ordered Mg0.75Zn0.25Se0.5Te0.5 in R3m, No. 160, on the lattice of Cd3ZnSe2Te2; PBEsol0; calculated direct band gap 2.711 eV
HfZr2GeO8 in I-42m, No. 121; r2SCAN meta-GGA; low-frequency dielectric constant 22
zinc aluminum indium oxide (ZnAlInO4) in Imma, No. 74; SevenNet-0 (machine-learned potential); bulk modulus 155 GPa
magnesium tin telluride (Mg3SnTe4) in I-42m, No. 121; DFT-LDA; E_f -0.5 eV atom⁻¹